Within r2SCAN+rVV10, a (001)-oriented polar orthorhombic Hf0.5Zr0.5O2 film (space group Pca2_1) between two short-circuited RuAl(110) electrodes (8 cation planes thick, ordered alloy, CsCl-type RuAl strained to fit the film, abrupt single-domain model, polarization counted from cubic fluorite, with 1/2 O removed and 1/2 N added for each outermost cation at its top interface, polarized toward the top interface, at the interface that the polarization points toward) (remark: not checked against measurements) is found to have an areal density of Zr(film)–Al(electrode) contacts of 6.3 per nm², a minimum distance between Zr in the film and Al in the electrode of 2.86 angstrom, an average Zr(film)–Al(electrode) contact distance of 3.14 angstrom, an areal density of Hf(film)–Al(electrode) contacts of 6.3 per nm², a minimum distance between Hf in the film and Al in the electrode of 2.89 angstrom and an average Hf(film)–Al(electrode) contact distance of 3.06 angstrom.